First-principles data

AuTeH (P-1), I substituting for Te, 1 in 12 by PET-MAD-S 1.6 (machine-learned potential) (remark: doubtful: it includes the strain energy of another functional's geometry) → ΔE<sub>sub</sub> 0.21 eV
MoSTe, W dopant on a Mo site (W<sub>Mo</sub>) (8-fold site) in a sheet, on 1 of 12 sublattice sites by MACE-MPA-0 (machine-learned potential) → ΔE<sub>sub</sub> 0.43 eV
In2NP (P3m1), Si substituting for In (site 2 of 6), 1 in 18 by DFT (r2SCAN) (remark: doubtful) → ΔE<sub>sub</sub> -1.19 eV
TiAl3-type Pd3In (I4/mmm), Pt substituting for In, 1 in 8 by BEEF-vdW (remark: doubtful: it includes the strain energy of another functional's geometry) → ΔE<sub>sub</sub> 1.76 eV
D022 TaPd3 (I4/mmm), Rh substituting for Ta, 1 in 9 by optB86b-vdW (remark: doubtful: it includes the strain energy of another functional's geometry) → ΔE<sub>sub</sub> 1.86 eV
6R-tantalum disulphide, C dopant on a S site (C<sub>S</sub>) (site 3 of 4), on 1 of 16 sublattice sites by HSE06+D3(BJ) → ΔE<sub>sub</sub> 3.85 eV
Pu<sub>4</sub>As<sub>3</sub>P (Pm-3m), Sb dopant on a P site (Sb<sub>P</sub>), on 1 of 4 sublattice sites by DFT (PBEsol) → ΔE<sub>sub</sub> 1.17 eV
intermetallic Mg<sub>6</sub>RhIn<sub>2</sub> (P31m), Cd dopant on an In site (Cd<sub>In</sub>), on 1 of 12 sublattice sites by DFT (r2SCAN) → ΔE<sub>sub</sub> 0.21 eV
VCoPtPd (I-4m2), Fe substituting for Co, 1 in 8 by DFT (r2SCAN) (remark: doubtful) → ΔE<sub>sub</sub> -0.21 eV
Sn2Ge2SSe7 (Pm), Al substituting for Ge (next to 2 S and 4 Se), 1 in 4 by rVV10 → ΔE<sub>sub</sub> -1.55 eV
HfCl<sub>2</sub>Br<sub>2</sub> (P2/c), Te dopant on a Br site (Te<sub>Br</sub>), on 1 of 12 sublattice sites by DFT (PBEsol) (remark: doubtful: it includes the strain energy of another functional's geometry) → ΔE<sub>sub</sub> 2.64 eV
columbium (Nb) (Im-3m), substitutional Cr impurity (Cr<sub>Nb</sub>), on 1 of 32 sublattice sites by DFT (r2SCAN) → ΔE<sub>sub</sub> 0.70 eV
copper gallium aluminum telluride Cu<sub>2</sub>GaAlTe<sub>4</sub> (I-42m), Pb dopant on a Cu site (Pb<sub>Cu</sub>), on 1 of 8 sublattice sites by r2SCAN+SOC (remark: doubtful) → ΔE<sub>sub</sub> 1.50 eV
Fe3CoPtNi3 (P4mm), Pd substituting for Ni (next to 4 Fe, 4 Ni and 4 Pt), 1 in 12 by PET-OMat-S (machine-learned potential) → ΔE<sub>sub</sub> 0.31 eV
Ca3MnN4 (Pmn21), Sc substituting for Ca (site 1 of 2), 1 in 12 by hybrid DFT (HSE06) → ΔE<sub>sub</sub> -2.17 eV
magnesium metagermanate ilmenite, Co dopant on a Mg site (Co<sub>Mg</sub>), on 1 of 8 sublattice sites by DFT (r2SCAN) → ΔE<sub>sub</sub> 3.93 eV
Mn<sub>4</sub>As<sub>6</sub>S<sub>3</sub> (R3m), Si dopant on an As site (Si<sub>As</sub>) (site 2 of 4), on 1 of 12 sublattice sites by SCAN (remark: doubtful: it includes the strain energy of another functional's geometry) → ΔE<sub>sub</sub> 0.31 eV
intermetallic CoAuSn<sub>6</sub> (R-3), Ni dopant on a Co site (Ni<sub>Co</sub>), on 1 of 4 sublattice sites by hybrid DFT (HSE06) → ΔE<sub>sub</sub> -1.18 eV
delta-tungsten mononitride, Co dopant on a W site (Co<sub>W</sub>), on 1 of 18 sublattice sites by DFT (r2SCAN) → ΔE<sub>sub</sub> -1.10 eV
CsB<sub>2</sub>TaO<sub>6</sub> (Pmn2<sub>1</sub>), Hf dopant on a Ta site (Hf<sub>Ta</sub>), on 1 of 4 sublattice sites by DFT (r2SCAN) (remark: doubtful) → ΔE<sub>sub</sub> 1.15 eV
PtS (P42/mmc), Be substituting for Pt, 1 in 16 by DFT (PBEsol) → ΔE<sub>sub</sub> -0.10 eV
C15 TiCo<sub>2</sub>, Sc dopant on a Co site (Sc<sub>Co</sub>), on 1 of 16 sublattice sites by DFT-LDA (remark: doubtful: it includes the strain energy of another functional's geometry) → ΔE<sub>sub</sub> 1.44 eV
intermetallic Y<sub>2</sub>Pd<sub>4</sub>GaSn<sub>3</sub> (C222), Pt dopant on a Pd site (Pt<sub>Pd</sub>) (site 2 of 3), on 1 of 12 sublattice sites by DFT (r2SCAN) → ΔE<sub>sub</sub> -0.16 eV
palladium(II) diphosphate (Pd<sub>2</sub>P<sub>2</sub>O<sub>7</sub>) (C2/c), Cu dopant on a Pd site (Cu<sub>Pd</sub>) (site 2 of 2), on 1 of 8 sublattice sites by DFT (PBEsol) → ΔE<sub>sub</sub> -0.73 eV
Ni7Si (Fm-3m), Al substituting for Si, 1 in 4 by rVV10 → ΔE<sub>sub</sub> -0.20 eV
intermetallic Pt<sub>2</sub>CuAl<sub>3</sub> (P-4m2), Cd dopant on an Al site (Cd<sub>Al</sub>) (next to 4 Pt), on 1 of 12 sublattice sites by r2SCAN+rVV10 (remark: doubtful: it includes the strain energy of another functional's geometry) → ΔE<sub>sub</sub> 1.41 eV
Al5As3Sb2 (R3m), P substituting for As (site 1 of 3), 1 in 21 by r2SCAN+SOC (remark: doubtful: it includes the strain energy of another functional's geometry) → ΔE<sub>sub</sub> -0.07 eV
Sn<sub>2</sub>Ge<sub>2</sub>Si<sub>3</sub> (P1), P dopant on a Si site (P<sub>Si</sub>) (site 5 of 6), on 1 of 12 sublattice sites by PET-OMat-S (machine-learned potential) → ΔE<sub>sub</sub> -0.02 eV
Sn3O4 (P21/c), Ir substituting for Sn (6-fold site), 1 in 12 by MACE-MPA-0 (machine-learned potential) (remark: doubtful: it includes the strain energy of another functional's geometry) → ΔE<sub>sub</sub> 3.49 eV
dimagnesium silicate (Mg<sub>2</sub>SiO<sub>4</sub>) (Cmc2<sub>1</sub>), Mo dopant on a Si site (Mo<sub>Si</sub>), on 1 of 6 sublattice sites by r2SCAN+D3(BJ)-ATM → ΔE<sub>sub</sub> 3.45 eV
hafnium zirconium tantalum germanide HfZrTa<sub>2</sub>Ge<sub>2</sub> (I4mm), vanadium dopant on a Ta site, on 1 of 10 sublattice sites by DFT (r2SCAN) → ΔE<sub>sub</sub> -0.19 eV
intermetallic IrRhCoCu (P3m1), Ni dopant on a Co site (Ni<sub>Co</sub>), on 1 of 9 sublattice sites by BEEF-vdW (remark: doubtful: it includes the strain energy of another functional's geometry) → ΔE<sub>sub</sub> 0.12 eV